When the (10-10) surface of HgS (mercury(II) sulfide) (space group P6_3mc) (film thickness 3.6 Å) is calculated with PBE, the VBM depth below vacuum is 5.04 eV. When HgS (phase not stated) is measured, the ionisation energy is 5.9 eV (photoelectric threshold).

We ran PBE+D3 on Cd on the Ga site (CdGa) in GaInSe2 (space group P-6m2) (site fraction 1/8) and found that its substitutional energy is 0.63 eV.

When NbTiZr2Ba4O12 (space group I4/mmm) is calculated with SevenNet-0 (machine-learned potential), the bulk modulus is 149 GPa.

When a freestanding sheet of 2H-WSSe (space group P6_3mc) (2-layer slab) is calculated with PBE (remark: doubtful), the electron affinity (EA) is 4.73 eV.

When AlB2-type HfB2 (space group P6/mmm) is calculated with r2SCAN, the DOS within ~0.4 eV of EF is 0.094 states/eV per atom.

When GeSi5N8 (space group Pm) is calculated with TPSS, the calculated largest gap near EF is 4.239 eV and the calculated energy gap between occupied and unoccupied states is 4.239 eV.

When Al on the Ge site (AlGe) in a sheet of SnGeS4 (Al doping level: 16.7%) is calculated with PBEsol, the workfunction is 6.63 eV.

When a freestanding sheet of BiLiCl4 (space group C2/m) (thickness 1 layer) is calculated with PBE0@PBE, the electron affinity (EA) is 3.93 eV.

When NbTa3 (space group Fm-3m) is calculated with PET-MAD-S 1.6 (machine-learned potential), the VRH shear modulus G is 27.43 GPa, the Young's modulus E in the Hill approximation is 76.75 GPa, the ω_max(Γ) of the simulation cell is 164.3 cm⁻¹ and the enthalpy of mixing ΔH_mix with respect to pure Im-3m niobium and Im-3m tantalum is -1.775 meV per atom.

When TiNaRbO3 (space group C2/c) is calculated with r2SCAN, the hole effective mass (harmonic mean over directions) is 2.401 m_0.

When the (11-20) surface of Li2Na2TeSe (space group R3m) (film thickness 9.4 Å) is calculated with r2SCAN+D3(BJ) (remark: doubtful: it includes the strain energy of another functional's geometry), the surface energy is 0.39 J m⁻².

When a neutral missing Se atom (VSe) in a sheet of GeSc2SeTe3 (pure-element reservoirs, 28-atom supercell) is calculated with MACE-MPA-0 (machine-learned potential), the formation energy is 1.72 eV.

When SnZr2SiO8 (space group P-1) is calculated with PBEsol, the cell volume per atom is 11.2 Å³/atom.

We ran PET-OMat-S (machine-learned potential) on the (100) surface of CuCoGe2 (space group Pmn2_1) (film thickness 8.7 Å) and found that its surface energy is 1.28 J m⁻².

When the (100) surface of Sn2Co2Th (space group P4/nmm) (film thickness 8.8 Å) is calculated with PBEsol, the workfunction is 4.22 eV.

We ran r2SCAN on the (010) surface of NbTa2HfO8 (space group Imm2) (film thickness 3.5 Å) and found that its DOS within ~0.2 eV of EF is 0.358 states/eV per atom.

We ran SCAN on a neutral missing Si atom (VSi) (next to 6 Ni, 1 Pd and 2 Ru) in Ni3PdRu4Si4 (space group Pm) (24 atoms per supercell) and found that its DOS within ~0.4 eV of EF is 0.794 states/eV per atom.

We ran RPBE on substitutional P (PC) in a sheet of C (carbon) (site fraction 1/32) and found that its calculated largest gap near EF is 0.389 eV and its calculated energy gap between occupied and unoccupied states is 0.164 eV.

We ran PBEsol on Ag on the Mg site (AgMg) (10-fold site) in AlMg4Sb (space group R-3m) (site fraction 1/16) and found that its lattice parameter a is 4.647 angstrom, its lattice constant c is 23.83 angstrom, its average distance from the dopant site to its 10 nearest neighbors is 3.095 angstrom and its ΔV_atom/V_atom is -0.960 %.

When ZnCdSe2 (space group Pmc2_1) is calculated with PBEsol, the bulk modulus is 58 GPa.

When Te3SeO12 (space group P-1) is calculated with HSE06@PBE, the calculated energy gap is 2.00 eV.

We ran MACE-MPA-0 (machine-learned potential) on CuCo (space group P-3m1) and found that its VRH shear modulus G is 63.58 GPa, its Young's modulus E in the Hill approximation is 167.4 GPa, its stiffness matrix element C11 is 270.3 GPa, its stiffness matrix element C12 is 111.2 GPa, its stiffness matrix element C13 is 79.80 GPa and its stiffness matrix element C33 is 284.6 GPa.

When AlAu (space group P2_1/m) is calculated with PBE, the DOS within ~0.2 eV of EF is 0.237 states/eV per atom.

We ran LDA on a (111) thin film of RuGe2 (about 14 Å thick, with silicon in place of the outermost germanium) and found that its workfunction is 5.00 eV.